Simulation summary

r2SCAN+rVV10 run on Hf0.5Zr0.5O2 (polar orthorhombic, No. 29) doped with Y and V on 9.38% and 9.38% of the cation sites respectively, stress-free, one SQS (Hf13Zr13Y3V3O64), homogeneous switching, polar layers become spacers and spacers become polar (remark: the polar phase is strongly distorted) finished: average anion displacement during polarization switching, measured against the cations = 0.416 Å, average dynamical charge per anion along the switching path = -1.97 e
rev-vdW-DF2//r2SCAN+rVV10 run on initially bare Rh(111), after adsorbing 8.0 Br per nm², 0.75 nm² cell (remark: r2SCAN+rVV10 missed its lab check on level shifts; r2SCAN+rVV10's magnetism here may be an artefact) finished: work function = 5.29 eV, Φ(modified) − Φ(unmodified) = -0.16 eV
HSE06 run on Si vacancy with added 2 H near the interface of HfO2/SiO2 on Si(001), 3.0 Å inside the Si from interface 1, where its top (001) surface meets SiO2 (remark: one site in one model; a nearby site is lower; a lower state of another sort isn't counted; not checked against measurements) finished: energy of the passivation reaction with respect to free H2 molecules, for a Fermi level at the center of the Si bandgap (negative values exothermic) = -1.82 eV
PBEsol ΔSCF on r2SCAN+rVV10 geometries run on Si(100)-(2×1), with one OH and one H on each dimer, and every OH on the same side of the row, O atom (in a molecule with no bond to the surface; bonded to H and C; donating an H bond to O) of intact adsorbed EtCOOH, coverage 0.85 per nm² (remark: not checked against measurements; the surface is metastable, as it has a lower form; at best metastable, as a reacted form is lower) finished: core-level O 1s binding-energy shift (relative to O bonded to H and C in gaseous EtCOOH) = -1.99 eV
ωB97M-V//ωB97X-D3(BJ) run on the gas-phase dissociative electron attachment e⁻ + Te(OH)(OtBu) → Te(OtBu)⁻ + OH (remark: not checked against measurements) finished: thermodynamic energy threshold E_thr at 0 K = 1.00 eV
TASK run on O_i near the SiO2/4H-SiC interface, polar (0001) and (000-1) faces, depth 0.3 Å into 4H-SiC measured from interface 1, the (0001) Si face of 4H-SiC facing SiO2, 1 C and 1 Si bonding partners at charge 0, 2 Si at charge -2 (remark: one site in one model; a metastable level in HSE06; its rebonding leaves an atom further out short of a bond; the defect moves or rebonds away from this site; its depth differs with its charge; the same calculation in HSE06 missed its lab check) finished: (-1/-2) charge transition level above the VBM of 4H-SiC = 0.98 eV
ωB97M-V/SMD//B3LYP-D4 run on TS2 for Si–N bond cleavage in Si(NHSiH3)(NH2)2–NH2 (silicon nitride cluster model) by H2F3⁻ in water, 3 further explicit waters, etchant at 1 mol/L, associative path; at this point: Si-N breaks and H transfer finished: Si-N WBO (bond to leaving group) = 0.10, q_IAO(central Si) = 1.82 e, net atomic charge of the leaving N from IAO population analysis = -0.85 e
r2SCAN ΔSCF on r2SCAN+rVV10 geometries run on clean monoclinic ZrO2(001) slab, surface Zr atom (bonded to 4 O, and to 2 O of the adsorbate; 0.8 Å below the adsorbate-free surface's top heavy atom) beside reacted acetylacetone (enol) (split into C5H7O2 (on Zr) and H (on O)), surface concentration Γ = 0.93 nm⁻² (remark: its lab check passed, but had no case like this; the surface is metastable, as it has a lower form; its calibration, in a metal, may not carry over; other products may be lower; less sure for a transition metal in a compound) finished: Zr 3d5/2 core ionization energy (relative to the vacuum level of the surface with no adsorbate, calibrated using one experimental peak) = 187.20 eV